Calculated properties

compound  symmetry  system  method  E$_{g}$ (PBEsol+U+V) [eV]
Mn$_{3}$GeS$_{4}$  I4/mmm, no. 139  element: Mn  PBEsol+U+V (U and V by linear response)  0.49